1. orthorhombic FeSnO₂F₂ in Cmmm, No. 65: r²SCAN+U crystallographic density D_x 5.50 g/cm^3, energy relative to competing phases 47 meV atom⁻¹
2. hexagonal Zr₅Ga₄ in P6₃/mcm, No. 193: r2SCAN V/N 19.4 Å^3/atom
3. triclinic InTeF₇ in P1̄, No. 2: r²SCAN+rVV10 crystallographic density D_x 4.56 g/cm^3, energy relative to competing phases 67 meV atom⁻¹, E_coh per atom 3.72 eV per atom
4. rhombohedral PbPtF₆ in R3̄, No. 148: r2SCAN V/N 13.1 Å^3/atom
5. Ba2Ti3V2O9 in P4/mmm: PBE crystallographic density D_x 5.71 g/cm^3, energy relative to competing phases 18 meV atom⁻¹, E_coh per atom 6.42 eV per atom, D(E_F) 0.23 per eV per atom
6. rhombohedral KZnCrO₃ in R3m, No. 160: r2SCAN calculated band gap E_g 1.85 eV
7. Hf5Ir3 in P63/mcm: r2SCAN crystallographic density D_x 16.22 g/cm^3, energy relative to competing phases 19 meV atom⁻¹, E_coh per atom 7.50 eV per atom, D(E_F) 0.87 per eV per atom
8. K2HgBr4 in Fd-3m: r2SCAN formation energy from the elements -1.34 eV per atom; vs experiment: K2HgBr4 (phase not stated): formation enthalpy -963.6 kJ/mol
9. monoclinic BiSc₂Se₃I₃ in P2₁/m, No. 11: r²SCAN+D4 crystallographic density D_x 5.04 g/cm^3, energy relative to competing phases 33 meV atom⁻¹
10. CsCu2F5 in C2/c: r2SCAN formation energy from the elements -2.16 eV per atom
11. TbNiPtGe in P21/c, no spin: PBE formation energy from the elements -0.83 eV per atom
12. cubic CoZn₂Ga₂ in Pn3̄m, No. 224: r2SCAN V/N 16.2 Å^3/atom
13. Y2Co3Al in P3121: r2SCAN magnetic moment per atom 0.65 Bohr magnetons per atom
14. Mg2BN2Cl in C2/m: r2SCAN compression modulus 41 GPa
15. monoclinic HgTaNbO₆ in Pc, No. 7: HSE06 calculated band gap E_g 4.53 eV
16. cubic CsRuF₃ in Pm3̄m, No. 221: r2SCAN formation energy from the elements -1.99 eV per atom
17. Ba2CrOsO6 in Fm-3m: r²SCAN+U V/N 12.7 Å^3/atom
18. AgBiS2 in P3121: PBE calculated direct gap E_g^dir 1.18 eV
19. PdPtTeO6 in P312: r2SCAN formation energy from the elements -0.74 eV per atom
20. hexagonal ScRh₃B₂ in P6/mmm, No. 191: r2SCAN magnetic moment per atom 0.00 Bohr magnetons per atom
21. tetragonal RbCuMnSe₂ in I4̄m2, No. 119: r2SCAN formation energy from the elements -0.96 eV per atom
22. rhombohedral LuWN₃ in R3c, No. 161: r²SCAN+rVV10 V/N 11.9 Å^3/atom
23. tetragonal Ti₅FeTe₂ in I4/mcm, No. 140: PBE formation energy from the elements -0.42 eV per atom
24. orthorhombic TlSiTe₂ in Pbam, No. 55: r2SCAN crystallographic density D_x 5.81 g/cm^3, E_coh per atom 3.03 eV per atom
25. KCaBi in F-43m: r2SCAN magnetic moment per atom 0.00 Bohr magnetons per atom
26. orthorhombic caesium aluminate in Cmce, No. 64: PBE calculated direct gap E_g^dir 3.77 eV
27. CaPt3Ge2 in Imma: r2SCAN V/N 18.1 Å^3/atom
28. CoWO4·H2O in C2/c: r²SCAN+U crystallographic density D_x 4.98 g/cm^3, energy relative to competing phases 45 meV atom⁻¹
29. CuAlSiTe4 in I-4: r²SCAN+rVV10 formation energy from the elements -0.26 eV per atom
30. TlSr2VO6 in P21/c: r2SCAN formation energy from the elements -2.40 eV per atom
31. tetragonal YCo₂P₂ in I4/mmm, No. 139: r2SCAN V/N 13.7 Å^3/atom
32. tetragonal ScZrBi in I4/mmm, No. 139: HSE06 calculated band gap E_g 0.00 eV